Simulation summary

| crystal | space group | system | theory | remark | result |
|---|---|---|---|---|---|
| monoclinic ZrO2 | P21/c | Ag on Zr's site, in its lowest form at each charge | DD-r2SCAN | not checked against measurements | ε(2-/3-) − E<sub>v</sub> 3.23 eV; pressure dependence of the (-2/-3) level above E<sub>V</sub>, d(E<sub>T</sub> − E<sub>V</sub>)/dP 38 meV/GPa; pressure coefficient of the energy separation from the (-2/-3) level up to the CBM -37 meV/GPa |
| InAl7N8 | Cm | Si on N's site, an ordered alloy, on the 2a site with 4 Al neighbours at a mean 1.94 Å | HSE06 hybrid DFT | an unsure finite-size correction; the host's gap may be too narrow; not checked against measurements | ε(5+/+) − E<sub>v</sub> 1.39 eV; E<sub>c</sub> − ε(5+/+) 3.16 eV |
| Mo atom dissolved interstitially in amorphous SiO<sub>2</sub> | - | mean over cells' lowest sites | HSE06 on r2SCAN geometries | not checked against measurements; a learned potential made the glass | ε(3+/2+) − E<sub>v</sub> 0.84 eV; ε(2+/+) − E<sub>v</sub> 3.25 eV; ε(+/0) − E<sub>v</sub> 4.43 eV |
| In adatom on a freestanding h-BN monolayer | - | - | r2SCAN+rVV10 | such values missed their lab check | ε(+/0) − E<sub>v</sub> 1.91 eV; position of the +1/0 defect transition level relative to E<sub>vac</sub> -4.13 eV |